Simulation summary

| Crystal | Case | Method | Remark | Result |
|---|---|---|---|---|
| polar orthorhombic (Pca21) Hf0.5Zr0.5O2 with Te on 6.25% of the cation sites | stress-free, one quasi-random Hf15Zr15Te2O64 cell, uniform polarization reversal with oxygen crossing the cation planes, through Pbcm | DFT (r2SCAN) | not checked against measurements | switching barrier 168.2 meV per formula unit; energy of the reversed state relative to the start, with the dopants left in place 0.7 meV per formula unit; spontaneous polarization (half the charge switched along c) 71.8 μC/cm² |
| wurtzite ZnO containing 66.7 at.% magnesium relative to total cations | zero stress, single Mg₃₂Zn₁₆O₄₈ SQS, lowest-energy unconstrained switching path found, 48 f.u. reversed | DFT-LDA | not checked against measurements; the path passes a structure below both polar states; its saddle is one of uniform reversal | switching barrier 15.6 meV per formula unit |
| polar orthorhombic (Pca21) HfO2 with Fe on 12.5% of the cation sites and compensating vacancies on 3.12% of the O sites | stress-free, one quasi-random Hf28Fe4O62 cell, uniform polarization reversal through the tetragonal structure | DFT (PBEsol) | not checked against measurements | switching barrier 81.3 meV per formula unit; energy of the reversed state relative to the start, with the dopants left in place 63.2 meV per formula unit; spontaneous polarization (half the charge switched along c) 43.8 μC/cm² |
| wurtzite Al0.83Sc0.17N with In on 2.08% of the cation sites | stress-free, one quasi-random Al39Sc8InN48 cell, uniform polarization reversal through the layered hexagonal structure | DFT (r2SCAN) | not checked against measurements | switching barrier 171.8 meV per formula unit; energy of the reversed state relative to the start, with the dopants left in place 1.4 meV per formula unit; spontaneous polarization (half the charge switched along c) 124.1 μC/cm² |
| polar o-HfO₂ co-doped on the cation sublattice with Lu (12.5%) and Ta (12.5%) | stress-free, single Hf₂₄Lu₄Ta₄O₆₄ special quasirandom structure, collective polarization reversal through the nonpolar tetragonal intermediate | DFT (r2SCAN) | not checked against measurements | switching barrier 66.9 meV per formula unit; energy of the reversed state relative to the start, with the dopants left in place -1.5 meV per formula unit; spontaneous polarization (half the charge switched along c) 51.9 μC/cm² |
| polar orthorhombic (Pca21) HfO2 | (111) film at -3% biaxial strain, uniform polarization reversal through the tetragonal structure | HSE06 on r²SCAN+rVV10 geometries | not checked against measurements; the tetragonal structure is distorted | switching barrier 28.6 meV per formula unit |
| Hf₀.₅Zr₀.₅O₂:Ni (Pca2₁, 6.25% cation-site substitution, 3.12% of O sites vacant for charge balance) | zero stress, single Hf₁₅Zr₁₅Ni₂O₆₂ SQS, lowest-energy unconstrained switching path found, 32 f.u. reversed | DFT (r2SCAN) | not checked against measurements; an electronic state is unsure | switching barrier 30.0 meV per formula unit |
| wurtzite AlN containing 25 at.% gadolinium relative to total cations | zero stress, single Al₃₆Gd₁₂N₄₈ SQS, lowest-energy unconstrained switching path found, 48 f.u. reversed | r²SCAN+rVV10 | not checked against measurements | switching barrier 57.3 meV per formula unit |
| vacancy-compensated 12.5 cation% Y-doped ZrO₂ in the polar Pca21 structure (3.12% of O sites vacant, dopants grouped on neighbouring cation sites) | unstressed, Zr₂₈Y₄O₆₂ simulation cell, polarization switching of 32 f.u. along the lowest unconstrained path identified | DFT (PBEsol) | not checked against measurements; the polar phase is strongly distorted | switching barrier 45.0 meV per formula unit |
| wurtzite GaN co-doped with Be (16.7% of cation sites) and Sn (16.7% of cation sites) | no applied stress, one quasirandom Ga₃₂Be₈Sn₈N₄₈ supercell, single-domain homogeneous reversal by way of the h-BN-type structure | HSE06 on r²SCAN+rVV10 geometries | not checked against measurements | switching barrier 395.1 meV per formula unit |
| polar orthorhombic (Pca21) Hf0.5Zr0.5O2 with Y on 6.25% of the cation sites and compensating vacancies on 1.56% of the O sites | (001) film at +2% biaxial strain, one quasi-random Hf15Zr15Y2O63 cell, uniform polarization reversal with the polar and spacer layers swapping roles | DFT (PBEsol) | not checked against measurements; probably an upper bound | switching barrier 13.6 meV per formula unit |
| Hf₀.₅Zr₀.₅O₂:Gd (Pca2₁, 6.25% cation-site substitution, 1.56% of O sites vacant for charge balance) | stress-free, single Hf₁₅Zr₁₅Gd₂O₆₃ special quasirandom structure, collective polarization reversal through the nonpolar tetragonal intermediate | DFT (r2SCAN) | not checked against measurements; the tetragonal structure is distorted | switching barrier 50.1 meV per formula unit; energy of the reversed state relative to the start, with the dopants left in place 21.4 meV per formula unit; spontaneous polarization (half the charge switched along c) 46.9 μC/cm² |
| wurtzite GaN containing 16.7 at.% dysprosium relative to total cations | no applied stress, one quasirandom Ga₄₀Dy₈N₄₈ supercell, single-domain homogeneous reversal by way of the h-BN-type structure | DFT (r2SCAN) | not checked against measurements | switching barrier 372.5 meV per formula unit; energy of the reversed state relative to the start, with the dopants left in place 3.2 meV per formula unit; spontaneous polarization (half the charge switched along c) 120.7 μC/cm² |
| polar orthorhombic (Pca21) Hf0.5Zr0.5O2 with Ca on 3.12% of the cation sites and compensating vacancies on 1.56% of the O sites | (111) film at +2% biaxial strain, one quasi-random Zr16Hf15CaO63 cell, uniform polarization reversal with oxygen crossing the cation planes, through Pbcm | DFT (PBEsol) | not checked against measurements | switching barrier 155.4 meV per formula unit; energy of the reversed state relative to the start, with the dopants left in place -1.1 meV per formula unit; spontaneous polarization (half the charge switched along c) 69.1 μC/cm² |
| ZrO₂:Ca (Pca2₁, 3.12% cation-site substitution, 1.56% of O sites vacant for charge balance) | stress-free, single Zr₃₁CaO₆₃ special quasirandom structure, collective polarization reversal through the nonpolar tetragonal intermediate | r²SCAN+rVV10 | not checked against measurements | switching barrier 31.4 meV per formula unit; energy of the reversed state relative to the start, with the dopants left in place 14.0 meV per formula unit; spontaneous polarization (half the charge switched along c) 48.4 μC/cm² |
| HfO₂:Sr (Pca2₁, 3.12% cation-site substitution, 1.56% of O sites vacant for charge balance) | +1% biaxially strained (111) film, disorder represented by a single Hf₃₁SrO₆₃ SQS, concerted polarization flip, polar and spacer layers exchanging roles | r²SCAN+rVV10 | not checked against measurements; another path to the same state is lower | switching barrier 84.3 meV per formula unit |
| polar o-Hf₀.₅Zr₀.₅O₂ co-doped on the cation sublattice with Lu (12.5%) and Nb (12.5%) | stress-free, single Hf₁₂Zr₁₂Lu₄Nb₄O₆₄ special quasirandom structure, collective polarization reversal through the nonpolar tetragonal intermediate | HSE06 on r²SCAN+rVV10 geometries | not checked against measurements | switching barrier 38.2 meV per formula unit |
| O-deficient orthorhombic Pca2_1 ZrO₂ with uncompensated vacancies on 6.25% of the O sites | unstressed, Zr₃₂O₆₀ simulation cell, polarization switching of 32 f.u. along the lowest unconstrained path identified | HSE06 on r²SCAN+rVV10 geometries | not checked against measurements; the saddle is unconfirmed; its saddle is one of uniform reversal; a path that begins at a vacancy wasn't tried | switching barrier 37.2 meV per formula unit |
| polar orthorhombic (Pca21) HfO2 with Ce on 6.25% of the cation sites | (001) film at -1% biaxial strain, one quasi-random Hf30Ce2O64 cell, uniform polarization reversal with oxygen crossing the cation planes, through Pbcm | DFT (PBEsol) | not checked against measurements | switching barrier 157.1 meV per formula unit; energy of the reversed state relative to the start, with the dopants left in place -0.2 meV per formula unit; spontaneous polarization (half the charge switched along c) 69.0 μC/cm² |
| wurtzite GaN doped with Si (12.5% of cation sites), charge-compensated by cation vacancies (4.17% of cation sites) | no applied stress, one quasirandom Ga₄₀Si₆N₄₈ supercell, single-domain homogeneous reversal by way of the h-BN-type structure | r²SCAN+rVV10 | not checked against measurements | switching barrier 434.5 meV per formula unit; energy of the reversed state relative to the start, with the dopants left in place 8.6 meV per formula unit; spontaneous polarization (half the charge switched along c) 137.0 μC/cm² |
| wurtzite AlN containing 33.3 at.% indium relative to total cations | (0001) film, +2% biaxial strain, Al₃₂In₁₆N₄₈ SQS cell, homogeneous polarization switching via the h-BN-like structure | r²SCAN+rVV10 | not checked against measurements | switching barrier 394.0 meV per formula unit; energy of the reversed state relative to the start, with the dopants left in place -0.1 meV per formula unit; spontaneous polarization (half the charge switched along c) 116.8 μC/cm² |
| ZrO₂:B (Pca2₁, 6.25% cation-site substitution, 1.56% of O sites vacant for charge balance) | stress-free, single Zr₃₀B₂O₆₃ special quasirandom structure, collective polarization reversal through the nonpolar tetragonal intermediate | DFT (r2SCAN) | not checked against measurements; the saddle didn't fully converge; the tetragonal structure is distorted | switching barrier 66.4 meV per formula unit |
| ZrO₂:Gd (Pca2₁, 6.25% cation-site substitution, 1.56% of O sites vacant for charge balance) | -2% biaxially strained (001) film, disorder represented by a single Zr₃₀Gd₂O₆₃ SQS, concerted polarization flip, polar and spacer layers exchanging roles | r²SCAN+rVV10 | not checked against measurements | switching barrier 25.4 meV per formula unit; energy of the reversed state relative to the start, with the dopants left in place 13.6 meV per formula unit; spontaneous polarization (half the charge switched along c) 52.4 μC/cm² |
| O-doped wurtzite Ga₀.₇₅Sc₀.₂₅N with O on 6.25% of anion sites and charge-compensating vacancies on 2.08% of cation sites | zero stress, single Ga₃₅Sc₁₂N₄₅O₃ SQS, lowest-energy unconstrained switching path found, 48 f.u. reversed | DFT-LDA | not checked against measurements | switching barrier 92.7 meV per formula unit |
| ZrO₂:Y (Pca2₁, 6.25% cation-site substitution, 1.56% of O sites vacant for charge balance) | uniform cation-plane-crossing switching path through Pbcm (oxygen crosses), (111) film, ε_biax = -1%, one quasirandom Zr₃₀Y₂O₆₃ cell | DFT-LDA | not checked against measurements | switching barrier 129.8 meV per formula unit; energy of the reversed state relative to the start, with the dopants left in place 4.8 meV per formula unit; spontaneous polarization (half the charge switched along c) 66.2 μC/cm² |
| HfO₂:Ca (Pca2₁, 3.12% cation-site substitution, 1.56% of O sites vacant for charge balance) | (111) film, -1% biaxial strain, Hf₃₁CaO₆₃ SQS cell, homogeneous polarization switching via the tetragonal phase | DFT-LDA | not checked against measurements | switching barrier 63.0 meV per formula unit; energy of the reversed state relative to the start, with the dopants left in place 19.3 meV per formula unit; spontaneous polarization (half the charge switched along c) 53.8 μC/cm² |
| wurtzite Al₀.₈₃Sc₀.₁₇N containing 12.5 at.% gadolinium relative to total cations | zero stress, single Al₃₄Sc₈Gd₆N₄₈ SQS, lowest-energy unconstrained switching path found, 48 f.u. reversed | r²SCAN+rVV10 | not checked against measurements | switching barrier 43.2 meV per formula unit |
| HfO₂:Ti (Pca2₁, Ti on 6.25% of cation sites) | -3% biaxially strained (001) film, disorder represented by a single Hf₃₀Ti₂O₆₄ SQS, concerted polarization flip, polar and spacer layers exchanging roles | HSE06 on r²SCAN+rVV10 geometries | not checked against measurements | switching barrier 85.8 meV per formula unit |
| polar o-HfO₂ co-doped on the cation sublattice with Gd (12.5%) and Nb (12.5%) | fully relaxed, one Hf₂₄Gd₄Nb₄O₆₄ SQS, uniform shift-across (SA) switching path through Pbcm, O passing through the cation planes | HSE06 on r²SCAN+rVV10 geometries | not checked against measurements | switching barrier 158.3 meV per formula unit |
| ZrO₂:Sc (Pca2₁, 6.25% cation-site substitution, 1.56% of O sites vacant for charge balance) | (111) film, -3% biaxial strain, Zr₃₀Sc₂O₆₃ SQS cell, homogeneous polarization switching via the tetragonal phase | r²SCAN+rVV10 | not checked against measurements; the path passes a structure below both polar states | switching barrier 15.4 meV per formula unit |
| wurtzite AlN with B on 16.7% of the cation sites, with the dopants confined to every second basal plane | stress-free, Al40B8N48 cell, lowest unconstrained path found for polarization reversal in 48 formula units | DFT (r2SCAN) | not checked against measurements | switching barrier 72.9 meV per formula unit |
| polar orthorhombic (Pca21) Hf0.5Zr0.5O2 with Gd on 6.25% of the cation sites and compensating vacancies on 1.56% of the O sites | (001) film at -2% biaxial strain, one quasi-random Hf15Zr15Gd2O63 cell, uniform polarization reversal through the tetragonal structure | DFT-LDA | not checked against measurements | switching barrier 37.2 meV per formula unit; energy of the reversed state relative to the start, with the dopants left in place 21.5 meV per formula unit; spontaneous polarization (half the charge switched along c) 55.1 μC/cm² |